{"compound": "amorphous Al50Si25Y25 oxide", "method": "DFT (r2SCAN)", "remark": "a learned potential made the glass", "εs": 9.101}
{"compound": "a-Zr0.7Pb0.3O1.7", "method": "r2SCAN+rVV10", "remark": "a learned potential made the glass", "specific heat capacity in the harmonic approximation at 100 K [J/g·K]": 0.158, "specific heat capacity in the harmonic approximation at 150 K [J/g·K]": 0.230, "specific heat capacity in the harmonic approximation at 200 K [J/g·K]": 0.284, "specific heat capacity in the harmonic approximation at 250 K [J/g·K]": 0.322, "specific heat capacity in the harmonic approximation at 300 K [J/g·K]": 0.349, "specific heat capacity in the harmonic approximation at 400 K [J/g·K]": 0.382}
{"compound": "amorphous Ge33Ti27Si24Ta16 oxide", "method": "r2SCAN+rVV10", "remark": "a learned potential made the glass; this method failed its lab check; its conductivities tend to be low", "thermal conductivity (Allen-Feldman, 100 K) [W/m-K]": 0.361, "thermal conductivity (Allen-Feldman, 150 K) [W/m-K]": 0.472, "thermal conductivity (Allen-Feldman, 200 K) [W/m-K]": 0.546, "thermal conductivity (Allen-Feldman, 250 K) [W/m-K]": 0.600, "thermal conductivity (Allen-Feldman, 400 K) [W/m-K]": 0.697, "thermal conductivity (Allen-Feldman, 500 K) [W/m-K]": 0.733}
{"compound": "amorphous Si79B21 oxynitride with 40% N", "method": "r2SCAN+rVV10", "remark": "a learned potential made the glass", "high-frequency relative permittivity (ε∞)": 2.91, "ε(0)": 5.73}